First-principles data

Mo4 Ta1 in I4/m, No. 87, +3.6% (001) biaxial strain by DFT-HSE06 => volume 16.7 Å³ per atom
Cu2 In2 Sr1 in I4/mmm, No. 139 by DFT (LDA) => density of states within about 0.2 eV of the Fermi level 0.486 states/eV per atom
Ba2HFBr2 in P-4m2 by DFT-r2SCAN => lowest optical phonon at the zone centre (negative if imaginary) 74.12 cm⁻¹, mean electronic relative permittivity 3.373, long-wavelength refractive index (mean over directions) 1.837, birefringence (extraordinary less ordinary index) -0.008
Hg2 Se1 Te2 Zn1 in Imm2, No. 44, uniaxial [100] strain of -2.4% by DFT-r2SCAN (remark: without LO-TO splitting) => top optical phonon 182 cm⁻¹